formula; space group; observed; functional; remark; result
NbMo4; I4/m; Nb0.2Mo0.8 (alloy, bcc, Im-3m): Debye temperature 461 K (calorimetric); PET-OMat-S (machine-learned potential); -; "C44 79.03 GPa; ν_VRH 0.319; longitudinal sound speed in the polycrystalline material 6.097 km s⁻¹; polycrystalline transverse sound velocity 3.145 km s⁻¹; Debye temperature ΘD from the average sound velocity 413.9 K"
Hg₄BeTe₅; I4̄; -; SevenNet-l3i5 (machine-learned potential); -; "C44 19.29 GPa; largest normal-mode wavenumber at the simulation cell's Brillouin-zone center 326.1 cm⁻¹; ν_VRH 0.340; longitudinal sound speed in the polycrystalline material 2.791 km s⁻¹; polycrystalline transverse sound velocity 1.375 km s⁻¹; Debye temperature ΘD from the average sound velocity 142.4 K"
Mo₃Ti₄; R3̄m; -; EAM (force field); -; "C44 54.95 GPa; ν_VRH 0.308; longitudinal sound speed in the polycrystalline material 5.913 km s⁻¹; polycrystalline transverse sound velocity 3.112 km s⁻¹; Debye temperature ΘD from the average sound velocity 404.4 K"
Ru₃Nb₂Ti; P4/mmm; -; PET-MAD-S 1.6 (machine-learned potential); -; "C44 63.13 GPa; ν_VRH 0.341; longitudinal sound speed in the polycrystalline material 5.246 km s⁻¹; polycrystalline transverse sound velocity 2.579 km s⁻¹; Debye temperature ΘD from the average sound velocity 345.6 K"
Mo₄V; R3̄m; -; SevenNet-0 (machine-learned potential); -; "C44 30.16 GPa; ν_VRH 0.467; longitudinal sound speed in the polycrystalline material 5.377 km s⁻¹; polycrystalline transverse sound velocity 1.330 km s⁻¹; Debye temperature ΘD from the average sound velocity 181.8 K"
Pd₅V₄; I4/mmm; -; MEAM (force field); -; "C44 69.26 GPa; ν_VRH 0.372; longitudinal sound speed in the polycrystalline material 5.357 km s⁻¹; polycrystalline transverse sound velocity 2.420 km s⁻¹; Debye temperature ΘD from the average sound velocity 333.7 K"
ordered FeGa₀.₂Al₀.₈; P4/mmm; -; DFT-r2SCAN; doubtful: it relaxed to a cell whose proportions differ from the given one's by over 8%; "C44 49.44 GPa; largest atomic spin magnetic moment 2.336 μB"
Al₃InSc₄N₈; R3m; -; MACE-MPA-0 (machine-learned potential); -; "C44 129.0 GPa; ν_VRH 0.234"